DFT results

WMoS4, sheet, +1.5% biaxial strain in its plane by LDA -> ionization potential (IP) 6.04 eV
ScSbSeTe2 (space group R3m) by optB88-vdW -> V/N 29.5 A^3/atom
SnZnPSb (space group Pmm2) by PET-OMat-S (machine-learned potential) -> formation energy per atom -0.08 eV/atom
CoCu2Ni (space group Cm), on the lattice of CoPt2Ni by PBEsol -> electronic DOS in a window of about ±0.2 eV centered on the Fermi energy 1.076 states/eV per atom, mean magnitude of the group velocity on the Fermi surface 2.362 10⁵ m/s, degree of spin polarisation around E_F -63.61 %, maximum site-projected spin moment 1.777 μB
Pt3Ni3Sn2 (space group P-4m2), -2.4% uniaxial strain along [110] by PBEsol -> lattice constant a 3.805 Å, c-axis lattice parameter 7.864 Å, calculated density 14.57 g/cm3, avg. NN distance r_NN 2.652 Å, min. Ni–1NN distance 2.652 Å, longest Ni bond length in the first coordination shell 2.772 Å
Mo3TiC4 (space group P3m1) by PET-OMat-S (machine-learned potential) -> shear modulus (VRH average) 55.68 GPa, aggregate Young's modulus Y (VRH) 152.7 GPa, elastic tensor component C11 333.1 GPa, elastic tensor component C12 287.8 GPa, elastic tensor component C13 94.33 GPa, elastic tensor component C33 254.2 GPa
Be2HgCdS4 (space group P3m1) by PET-OMat-S (machine-learned potential) -> V/N 20.0 A^3/atom
SrAs2O6 (space group P-31m) by MACE-MPA-0 (machine-learned potential) -> shear modulus (VRH average) 56.20 GPa, aggregate Young's modulus Y (VRH) 144.1 GPa, elastic tensor component C11 260.1 GPa, elastic tensor component C12 107.8 GPa, elastic tensor component C13 46.91 GPa, elastic tensor component C33 139.1 GPa